## orthorhombic MnVF5 (space group No. 71)
r2SCAN with spin–orbit coupling results
magneto-crystalline anisotropy energy density K_MCA: 0.17 MJ/m³
E_MAE: 0.050 meV per magnetic atom

## RaSrMn2O6 (space group P63/mmc)
r2SCAN with spin–orbit coupling results
magneto-crystalline anisotropy energy density K_MCA: 0.051 MJ/m³
E_MAE: 0.020 meV per magnetic atom

## trigonal NiRh2Pd2 (space group No. 164)
r2SCAN with spin–orbit coupling results
magneto-crystalline anisotropy energy density K_MCA: 1.59 MJ/m³
E_MAE: 0.23 meV per magnetic atom
anisotropy field: 6.1 T
κ (magnetic hardness): 2.16
theoretical (BH)_max: 86 kJ/m³

## monoclinic Mg3CrI8 (space group No. 12)
r2SCAN with spin–orbit coupling results
magneto-crystalline anisotropy energy density K_MCA: 0.051 MJ/m³
E_MAE: 0.13 meV per magnetic atom

## rhombohedral YFe (space group No. 166)
r2SCAN with spin–orbit coupling results
magneto-crystalline anisotropy energy density K_MCA: 0.21 MJ/m³
E_MAE: 0.060 meV per magnetic atom
anisotropy field: 1.3 T
κ (magnetic hardness): 1.30
theoretical (BH)_max: 30 kJ/m³

## ScFe3Ge2 (space group P6/mmm)
r2SCAN with spin–orbit coupling results
magneto-crystalline anisotropy energy density K_MCA: -1.70 MJ/m³
E_MAE: -0.31 meV per magnetic atom

## orthorhombic Zr6CrRu5 (space group No. 71)
r2SCAN with spin–orbit coupling results
magneto-crystalline anisotropy energy density K_MCA: 0.13 MJ/m³
E_MAE: 0.16 meV per magnetic atom

## monoclinic HfTiI6 (space group No. 12)
r2SCAN with spin–orbit coupling results
magneto-crystalline anisotropy energy density K_MCA: 0.0039 MJ/m³
E_MAE: 0.0075 meV per magnetic atom

## tetragonal Y2FeZn (space group No. 123)
r2SCAN with spin–orbit coupling results
magneto-crystalline anisotropy energy density K_MCA: -0.42 MJ/m³
E_MAE: -0.23 meV per magnetic atom

## Sc3CoNi2 (space group P4/mmm)
r2SCAN with spin–orbit coupling results
magneto-crystalline anisotropy energy density K_MCA: -0.050 MJ/m³
E_MAE: -0.029 meV per magnetic atom

## Co2Ni2Pt5 (space group C2/m)
r2SCAN with spin–orbit coupling results
magneto-crystalline anisotropy energy density K_MCA: 3.03 MJ/m³
E_MAE: 0.58 meV per magnetic atom
anisotropy field: 10 T
κ (magnetic hardness): 2.59
theoretical (BH)_max: 113 kJ/m³

## tetragonal FeCu4Zn5 (space group No. 123)
r2SCAN with spin–orbit coupling results
magneto-crystalline anisotropy energy density K_MCA: 0.065 MJ/m³
E_MAE: 0.051 meV per magnetic atom
anisotropy field: 0.67 T
κ (magnetic hardness): 1.16
theoretical (BH)_max: 12 kJ/m³